DFT results

| Formula | Symmetry | System | Theory | Remark | Result |
|---|---|---|---|---|---|
| CaAu2In2 | No. 139 | (100) surface plane, film thickness 8.6 Å | r²SCAN+D3(BJ)-ATM | - | DOS near EF (about ±0.2 eV) 0.577 states/eV per atom |
| chalcopyrite CdGeP2 | I-42d | Sc substituting for Cd, 1 in 8 | optPBE-vdW | - | substitution energy -0.98 eV |
| La3RuTe | C2/m | - | r2SCAN | doubtful: the cell's symmetry or starting geometry may have kept it from a lower structure | unit-cell parameter a 12.49 Å; unit-cell parameter b 4.417 Å; cell parameter along the c axis 11.47 Å |
| AuCu2SiS4 | No. 121 | (100) surface plane, film thickness 8.0 Å | r2SCAN | - | work function 6.24 eV |
| La2Ir3Ga | No. 166 | nickel-for-iridium substitution, 1/12 substitution | PBEsol | - | substitution energy 0.49 eV |
| PtPd12Sn3 | No. 123 | - | r2SCAN | - | unit-cell parameter a 4.018 Å; cell parameter along the c axis 15.62 Å |
| RhPt3Pd3 | No. 148 | (10-11) surface plane, film thickness 11.4 Å | r²SCAN+SOC | - | work function 5.33 eV |
| Ru2AlSi | No. 123 | (110) surface plane, film thickness 6.2 Å | HSE06 | doubtful | work function 4.74 eV |
| BaAg2Sn2 | I4/mmm | La substituting for Ba, 1 in 5 | r2SCAN | - | DOS near EF (about ±0.4 eV) 0.359 states/eV per atom |
| β-ZnMoO4 | - | arsenic-for-oxygen substitution (2-fold site), 1/16 substitution | r2SCAN | - | substitution energy 5.72 eV |
| ordered Hf0.8Zr0.2SSe | No. 8 | - | rVV10 | - | atomic volume 24.3 Å³/atom |
| CsCl-type RuAl | - | tungsten-for-aluminum substitution, 1/16 substitution | r2SCAN | - | substitution energy 0.25 eV |